{"compound": "a regular As-As bond with added H near the interface of Al2O3 on As-terminated In0.5Ga0.5As(001)", "system": "1.2 Å into the In0.5Ga0.5As from interface 1, the upper As-terminated (001) face of In0.5Ga0.5As against Al2O3", "method": "DFT-HSE06", "remark": "one site in one model; includes a wider rearrangement of the stack; not checked against measurements", "binding energy (positive if bound) relative to interstitial H 9.1 Å into the In0.5Ga0.5As (Fermi level at the VBM of In0.5Ga0.5As) [eV]": 1.23, "binding energy (positive if bound) relative to interstitial H 9.1 Å into the In0.5Ga0.5As (Fermi level at mid-gap of In0.5Ga0.5As) [eV]": 1.23, "binding energy (positive if bound) relative to interstitial H 9.1 Å into the In0.5Ga0.5As (Fermi level at the CBM of In0.5Ga0.5As) [eV]": 1.23}